Simulation summary

Compound	Theory	Ground-state spin multiplicity
gaseous Ru(CO)5	ωB97M-V//PBE0-D3(BJ)	1